Computed values

gaseous RhCp(CO)(NCMe) (name: (acetonitrile)(carbonyl)(cyclopentadienyl)rhodium) was studied in ωB97X-D3(BJ), where its zero-point vibrational energy (ZPVE) equals 3.828 eV.
Within ωB97X-D3(BJ), gaseous LaO(OH) (name: hydroxooxolanthanum) is found to have a zero-point vibrational energy (ZPVE) of 0.389 eV.